formula, space group, system, method, remark, log10 of the carbon solubility (atoms per host atom) at 100 °C, log10 of the carbon solubility (atoms per host atom) at 400 °C, log10 of the carbon solubility (atoms per host atom) at 800 °C
MoP, "P-6m2, hexagonal", "carbon at an interstitial site, in equilibrium with CH₄ and H₂ at 1 bar each, compound phases excluded", r2SCAN+rVV10 on rescaled r2SCAN geometries, not checked against measurements, -59.2, -30.5, -16.9